First-principles data

According to r²SCAN+rVV10, ordered CdTe0.25Se0.25S0.5 in I-42m has a cadmium phonon band centre of 98 1/cm, a tellurium phonon band centre of 114 1/cm, a selenium phonon band centre of 150 1/cm and a sulfur phonon band centre of 239 1/cm.
According to r²SCAN, cubic gadolinium platinum antimonide GdPtSb in F-43m has a gadolinium phonon band centre of 124 1/cm, a platinum phonon band centre of 86 1/cm and an antimony phonon band centre of 128 1/cm.
At the r²SCAN level, cubic gadolinium copper antimonide Gd<sub>3</sub>Cu<sub>3</sub>Sb<sub>4</sub> in I-43d shows a gadolinium phonon band centre of 95 1/cm, a copper phonon band centre of 150 1/cm and an antimony phonon band centre of 123 1/cm.
At the r²SCAN+U level, triclinic BiMnO(AsO<sub>4</sub>) in P-1 shows a bismuth phonon band centre of 108 1/cm, a manganese phonon band centre of 187 1/cm, an arsenic phonon band centre of 325 1/cm and an oxygen phonon band centre of 431 1/cm.
At the r²SCAN level, tetragonal EuClF in P4/nmm shows a europium phonon band centre of 99 1/cm, a chlorine phonon band centre of 157 1/cm and a fluorine phonon band centre of 257 1/cm.
According to r²SCAN+rVV10, tetragonal Ba<sub>2</sub>Ca<sub>2</sub>BiAsO in I4mm has a barium phonon band centre of 83 1/cm, a calcium phonon band centre of 183 1/cm, a bismuth phonon band centre of 76 1/cm, an arsenic phonon band centre of 116 1/cm and an oxygen phonon band centre of 288 1/cm.
At the r²SCAN+rVV10 level, Rb2SnAs2 in Ibam shows a rubidium phonon band centre of 65 1/cm, a tin phonon band centre of 136 1/cm and an arsenic phonon band centre of 128 1/cm.
According to r²SCAN+rVV10, orthorhombic potassium phosphide K<sub>3</sub>P<sub>11</sub> in Pbcn has a potassium phonon band centre of 104 1/cm and a phosphorus phonon band centre of 282 1/cm.
At the r²SCAN level, hexagonal perovskite RbMgH<sub>3</sub> shows a rubidium phonon band centre of 90 1/cm, a magnesium phonon band centre of 240 1/cm and a hydrogen phonon band centre of 855 1/cm.
According to r²SCAN, orthorhombic Tb<sub>2</sub>TiO<sub>5</sub> has a terbium phonon band centre of 138 1/cm, a titanium phonon band centre of 371 1/cm and an oxygen phonon band centre of 429 1/cm.
At the r²SCAN+rVV10 level, Mg4MnTe4S in I-4 shows a magnesium phonon band centre of 232 1/cm, a manganese phonon band centre of 158 1/cm, a tellurium phonon band centre of 96 1/cm and a sulfur phonon band centre of 227 1/cm.
According to r²SCAN, orthorhombic lithium carbide Li<sub>2</sub>C<sub>2</sub> in Immm has a lithium phonon band centre of 360 1/cm and a carbon phonon band centre of 555 1/cm.